Simulation summary

crystal	case	functional	remark	harmonic vibrational wavenumber ν̃ [1/cm]
(101)-oriented alpha-cristobalite SiO2 with 4.9 Q3 Si-OH surface sites per nm²	band of the O-H stretch of OH bonded to Si (one mode per cell) at the reacting site after the step O-H* + MoOCl4 → O-MoOCl3* + HCl, A_cell = 1.6 nm²	PBEsol	such values missed their lab check in r2SCAN+rVV10; the product may have lower forms	3701
H-terminated Si(100)-(2×1) (one H per dimer atom)	band of the twist of CH2 bonded to C and N (one mode per cell) at the reacting site after the step Si-H* + Hf(NEtMe)4 → Si-NEtMe* + HfH(NEtMe)3, A_cell = 1.2 nm²	PBEsol	the product may have lower forms	1284